DFT results

* CsHI2 (space group I4/mcm), -0.5% uniaxial strain along [100]: LDA average electron effective mass 0.70 m_e
* monoclinic Cl4 Mg1 Mn1 (space group P2/m): MGGAC (remark: doubtful) average electron effective mass 2.06 m_e
* monoclinic C₆H₄BCl₃N₂Se (space group C2/m), under 1.5 GPa pressure: r2SCAN+D3(BJ) average electron effective mass 2.54 m_e
* magnesium dichloride, 2D form, ε_biax = -0.5% in plane: WC (remark: doubtful: the differences between the cells may be largely numerical noise or rounding) average electron effective mass 0.38 m_e
* orthorhombic Hg4 Pb1 S3 Se2 (space group Imm2): r²SCAN average electron effective mass 0.12 m_e
* triclinic C₂₀H₁₄N₂ (space group P1̄): vdW-DF2 average electron effective mass 3.57 m_e
* monoclinic Al1 As4 Ga1 In1 Sc1 (space group Pm): GLLB-SC average electron effective mass 0.10 m_e
* orthorhombic ordered AlP₀.₂As₀.₆Sb₀.₂ (space group Imm2): HSE12s+SOC (remark: doubtful) average electron effective mass 0.35 m_e
* stibnite antimony sulfide, +2.25% shear deformation between [001] and [010]: r2SCAN+D3(BJ) average electron effective mass 0.42 m_e
* rhombohedral Cd1 Pb1 S1 Se1 (space group R3̄m): PBEsol average electron effective mass 0.19 m_e
* C7H6IN3O4S2 (space group P1): r2SCAN+D3(BJ) (remark: doubtful) average electron effective mass 4.46 m_e
* monoclinic Ba1 Mg2 O7 Si2 (space group C2/c), uniaxial [100] strain of +2%, laterally clamped: r²SCAN average electron effective mass 0.43 m_e
* γ-trilithium phosphate: r²SCAN average electron effective mass 0.62 m_e
* monoclinic Cu₂SiS₃, under 2.5 GPa pressure: HSE06 average electron effective mass 0.29 m_e
* tetragonal Ca3 Hf1 O7 Sn1 (space group I4mm): r²SCAN average electron effective mass 0.43 m_e
* V2MoO8 (space group Cmm2): PBEsol+U average electron effective mass 0.85 m_e
* monoclinic lead aluminate (space group P2₁/m): EV93 average electron effective mass 0.91 m_e
* IrYF6 (space group R-3): HSE06 (remark: doubtful) average electron effective mass 1.11 m_e
* tetragonal carbon ditelluride (space group P4₂/mnm), under 2 GPa pressure: rVV10 (remark: doubtful) average electron effective mass 0.44 m_e
* trigonal magnesium nitride (space group P3̄m1): r²SCAN average electron effective mass 0.20 m_e
* cubic Ba2 Mo1 O6 Zn1 (space group Fm3̄m): PBEsol average electron effective mass 1.42 m_e
* triclinic Ag1 Au1 La2 O4 (space group P1̄): PBEsol average electron effective mass 0.55 m_e
* triclinic S7 Sb2 (space group P1̄): r2SCAN+D3(BJ) average electron effective mass 0.80 m_e
* monoclinic ordered Sn₀.₅Ge₀.₅S₀.₅Se₀.₅ (space group Pm): HLE16 average electron effective mass 0.37 m_e